Computed values

crystal	symmetry	method	computed band gap [eV]
AgBiSTe	R3m	DSH	1.01